Computed values

Task: estimate the RPBE result for diffusion of the interstitial H along the (10-11) twin boundary in WC-type TaN (remark: not checked against measurements).
Answer: ΔE_seg (reference: same defect in bulk TaN, negative = segregation favored) -1.10 eV